Simulation summary

Compound & Space group & System & Theory & Mean of the two principal surface stresses (tension positive) [N/m] \\
\hline
MgZrZn3 & Cmcm & (021) surface, ending in half a plane of Zn over Mg & DFT-r2SCAN & 0.9 \\
AgCrF$_4$ (100) surface & P2$_1$/c, monoclinic & outermost layer a half layer of Ag, subsurface F & r2SCAN+U & -0.5 \\
Al$_4$La$_2$O$_9$ (100) surface & Pbam, orthorhombic & outermost layer La (out of LaAlO$_2$), subsurface AlO$_2$ (out of LaAlO$_2$) and 2 O & DFT-r2SCAN & -0.1 \\
AsSc$_3$Te (10-1) surface & P2$_1$/m, monoclinic & outermost layer Te, subsurface Sc & DFT-r2SCAN & 0.9 \\
L10 NiCu & P4/mmm & (100) surface, ending in half a plane of Ni over Cu & DFT-r2SCAN & 2.1 \\
MnOF & C2/m & (100) surface, ending in F over Mn2O2 & r2SCAN+U & 0.2 \\
EuRh$_2$ (100) surface & Fd-3m, cubic & outermost layer a half layer of Eu, subsurface 2 Rh & DFT-r2SCAN & 1.3 \\
AlO$_4$V$_2$ (110) surface & I4$_1$/amd, tetragonal & outermost layer a half layer of Al, subsurface V$_2$O$_4$ & DFT-r2SCAN & 0.5 \\
Cr$_2$Ge$_2$Th (001) surface & I4/mmm, tetragonal & outermost layer a half layer of Th, subsurface Ge & DFT-r2SCAN & 0.9 \\
RuSi$_2$ (110) surface & Cmce, orthorhombic & outermost layer Si, subsurface Si and Si & DFT-r2SCAN & 0.4 \\
Ba$_2$Sb$_2$Sr (100) surface & P2$_1$/c, monoclinic & outermost layer Ba, subsurface Sb & r2SCAN+rVV10 & 0.6 \\
As$_5$La$_6$Se (131) surface & C2/m, monoclinic & outermost layer As5La6Se, subsurface As5La6Se & r2SCAN+rVV10 & 1.0 \\
C40 tungsten disilicide (10-11) surface & - & outermost layer a half layer of Si, subsurface Si & DFT-r2SCAN & 3.1 \\
Ba$_2$N$_3$V (001) surface & Cmce, orthorhombic & outermost layer N, subsurface Ba & DFT-r2SCAN & 1.3 \\
GeSc$_4$Te$_3$ (110) surface & Cmmm, orthorhombic & outermost layer a half layer of Te, subsurface 2 Sc & DFT-r2SCAN & 0.5 \\
berthierite (FeS$_4$Sb$_2$) & - & (001) slab, outermost layer S, subsurface S and Fe & DFT-r2SCAN & 0.3 \\